Simulation summary

MgTaIr2 (#225) was studied in r²SCAN, where its unit-cell edge length a equals 6.285 angstrom, its ρ_calc equals 15.78 g/cm^3 and its average distance from each atom to its closest neighbor equals 2.722 angstrom.
In3Ga3PSb5 (#25) (under biaxial strain of -3.6% in the (001) plane, other dimensions fixed) was studied in LDA, where its D(E) averaged from about 0.4 eV below to about 0.4 eV above EF equals 0.385 states/eV per atom.
Within PET-OMAD-S (machine-learned potential), Hf2VPt (#123) is found to have a mean atomic volume of 17.4 Å^3/atom.
Ir4AgCu (#38) (uniaxially strained by +2.4% along [010]) was studied in HISS+SOC, where its D(E) averaged from about 0.2 eV below to about 0.2 eV above EF equals 0.597 states/eV per atom.
ZrCuSi (#194) was studied in r²SCAN, where its mean atomic volume equals 15.8 Å^3/atom.
Within r²SCAN, K3TeO3F3 (R3) is found to have a modulus of rigidity (Hill average) of 17.27 GPa, a polycrystalline Young's modulus (Hill) of 44.99 GPa, an elastic constant C11 of 69.74 GPa, an elastic constant C12 of 34.70 GPa and an elastic constant C13 of 26.76 GPa.
Sn4SbAs2 (Ama2) was studied in PET-OMat-S (machine-learned potential), where its bulk modulus equals 29 GPa.
Within r²SCAN, Mn3ZnSeTe3 (#156) is found to have a net magnetization of 1.88 μB/atom.
LiZrPtGa (F-43m) was studied in r²SCAN, where its mean atomic volume equals 15.7 Å^3/atom.
CeAu2Sn2 (#139) was studied in LDA, where its optical reflectance for 589 nm light equals 54.91 %, its optical constant n at 589 nm equals 3.070, its absorption index k at 589 nm equals 3.267, its optical constant n at 193 nm equals 1.072 and its absorption index k at 193 nm equals 1.847.
Within HSE06, In3GaP3Sb (#8) (uniaxially strained by +3% along [010]) is found to have a computed minimum direct band gap of 0.430 eV.
Within HSE06, Y6Sc2CN (#123) (using the Y6Ga2CN cell parameters) is found to have a computed bandgap of 0.00 eV.
Within PET-MAD-S 1.6 (machine-learned potential), MgPb4S5 (R-3m) (-1.5% uniaxial strain along [11-20], other dimensions held) is found to have a total energy per atom referenced to zero strain of 1.583 meV atom⁻¹ and a σ (uniaxial, tension positive) of -1.382 GPa.
MnGa4 (#229) was studied in PBEsol, where its net magnetization equals 0.00 μB/atom.
Within SOGGA11, MgZr2Mo (#123) (remark: doubtful: it relaxed to a cell whose proportions differ from the given one's by over 8%) is found to have a ΔEf of -0.04 eV per atom.
AlCl3 (#15) (P = 2 GPa) was studied in HSE06+D3(BJ), where its computed bandgap equals 5.63 eV.